Calculations on Fe3Ni7 (space group No. 12) ((001) in-plane biaxial strain of +4.5%) with PBEsol yield a calculated band gap of 0.00 eV.
Calculations on LiLa2FeO6 (space group R-3) (-2% biaxial strain in the (11-20) plane) with HSE06 (remark: not the ground state) yield a calculated band gap of 2.50 eV.